Simulation summary

compound & space group & case & theory & remark & result \\
\hline
F2O9Pb2Ti4 & C2/m & +3.38% shear strain between [010] and [100] & HSE06 & - & theoretical smallest direct gap 4.054 eV \\
MoNb & Pm-3m & - & optB88-vdW & - & bulk modulus 219 GPa \\
NiPdSi2 & P21/m & +1% biaxial strain in the (001) plane & PET-OMAD-S (machine-learned potential) & - & energy relative to the unstrained cell 1.873 meV/atom; mean in-plane stress, positive in tension 2.280 GPa \\
AlBiInP & Pmm2 & - & MACE-MPA-0 (machine-learned potential) & doubtful: it relaxed to a cell whose proportions differ from the given one's by over 8% & volume 29.0 Å³ per atom \\